According to DFT (PBE), HfTiO4 in I-4m2 (-2.4% biaxial strain in the (001) plane) has a minimum optical phonon frequency ω$_{min}$ at the Γ point (imaginary modes negative) of 65.34 1/cm. At the DFT (PBEsol) level, Al2NP in P-4m2 shows a θ$_{D}$ from elastic constants of 622.1 K. According to r2SCAN meta-GGA, RbCr$_{8}$O$_{16}$ in No. 2 has a maximum spin magnetic moment on a single atom of 2.390 Bohr magnetons. At the r2SCAN meta-GGA level, AgFeGeO₄ in P6₂22, No. 180 shows a theoretical lowest unoccupied minus highest occupied band energy on the Brillouin-zone sampling grid (can exceed the band gap, 0 if smaller than 0.1 eV) of 1.71 eV. According to DFT (PBEsol), SnGeS2 in Pm has a crystal density of 4.995 g/cm^3, a ⟨d$_{NN}$⟩ of 2.494 Å, a unit-cell edge length a of 4.099 Å, a lattice parameter b of 3.842 Å, a lattice parameter c of 5.678 Å and a conventional unit-cell parameter β of 108.2 deg. At the HSE06@PBE level, In$_{3}$Ga$_{2}$AlN$_{6}$ in No. 156 (+3% [11$\bar{2}$0] uniaxial strain) shows a theoretical electronic band gap of 1.09 eV. According to CHGNet 0.3.0 (machine-learned potential), CSi$_{2}$ in No. 12 (-0.8% biaxial strain parallel to (100)) has an atomic volume of 13.2 Å^3/atom. At the DFT (PBE) level, Al$_{2}$BiAs in No. 115 shows an elastic stiffness c44 of 36.43 GPa, a polycrystalline Poisson's ratio ν (Hill average) of 0.258, a polycrystalline longitudinal sound velocity of 4.213 km/s, a polycrystalline transverse sound velocity of 2.408 km/s and a θ$_{D}$ from elastic constants of 262.2 K. At the PBE+D3(BJ) level, Sn$_{2}$GePb in No. 25 shows a formation energy per atom of 0.16 eV per atom. According to PET-OMat-S (machine-learned potential), ZrTa3C4 in Pmmm has a bulk modulus K of 287 GPa. At the DFT-LDA level, Cr$_{2}$NiO$_{3}$ in No. 164 shows a net spin moment of 0.00 μB/atom. According to rigid-ion Morse (force field), ordered Zr$_{0.25}$Ti$_{0.75}$O$_{2}$ in No. 8 (at a pressure of 10 GPa) has an atomic volume of 12.3 Å^3/atom. According to GFN1-xTB (tight binding), B2NP in Pmm2 (at 1 GPa) (remark: doubtful) has a conduction-band effective mass of 0.51 m_e. As measured, HfO2 (phase not stated) has an electronic permittivity of 4 (refractive index squared) and a refractive index of 1.95 (infrared). At the DFT (PBEsol) level, HfO2 in P42/nmc shows an orientationally averaged electronic relative permittivity ε$_{r}$,∞ of 5.180, an isotropically averaged refractive index n(λ → ∞) of 2.276 and a Δn (n$_{e}$ − n$_{o}$) of -0.111. According to DFT (PBEsol), Co6TaGeSi in P-6 has a crystal density of 10.25 g/cm^3, a ⟨d$_{NN}$⟩ of 2.379 Å, a unit-cell edge length a of 6.706 Å, a lattice parameter c of 2.643 Å and a mean first-shell distance ⟨R⟩ for the Co site of 2.529 Å. At the DFT (PBEsol) level, a two-dimensional crystal of CuFeCl$_{4}$ shows a net spin moment of 0.83 μB/atom. At the optB88-vdW level, a two-dimensional crystal of Bi$_{5}$SbTe$_{9}$ shows a theoretical E$_{g}$ (direct) of 1.169 eV. At the DFT (PBEsol) level, PtPd$_{3}$Ni$_{2}$Si$_{3}$ in No. 38 (+3% [100] uniaxial strain, lateral dimensions fixed) shows a theoretical electronic band gap of 0.00 eV. At the GLLB-SC level, GeC in P63mc (on the lattice of SiC) shows a theoretical E$_{g}$ (direct) of 5.042 eV. According to DFT (PBEsol), TiWRu2 in P4/mmm (-3% biaxial strain in the (001) plane) has a theoretical electronic band gap of 0.00 eV. At the DFT (PBE) level, lithium niobate-type ZnGeO$_{3}$ shows a theoretical electronic band gap of 1.68 eV. At the DFT (PBEsol) level, Fe$_{3}$CoPtNi in No. 99 shows a net spin moment of 1.79 μB/atom. At the HSE06@PBE level, tetragonal ZrOS in P4/nmm (+2% uniaxial strain along [110]) shows a theoretical E$_{g}$ (direct) of 1.847 eV. At the PET-MAD-S 1.6 (machine-learned potential) level, ordered In$_{0.5}$GaAl$_{0.5}$S$_{3}$ in No. 146 shows an atomic volume of 18.9 Å^3/atom.